DFT results

Calculations on RbBiTe2 (space group P63/mmc) with PET-OMat-S (machine-learned potential) yield a GH of 12.73 GPa, a VRH Young's modulus of 32.48 GPa, an elastic stiffness c11 of 41.01 GPa, an elastic stiffness c12 of 16.12 GPa, an elastic stiffness c13 of 16.17 GPa and an elastic stiffness c33 of 38.04 GPa.

Experiment gives CoPt (phase not stated) a Young's modulus of 196.13 GPa (tempered after quenching, partly ordered). Calculations on CoPt (space group Pm-3m) with EAM (force field) (remark: doubtful: the cell is unstable against strain in DFT) yield a GH of 40.97 GPa, a VRH Young's modulus of 116.1 GPa, an elastic stiffness c11 of 245.7 GPa, an elastic stiffness c12 of 226.7 GPa and an elastic stiffness c44 of 95.88 GPa.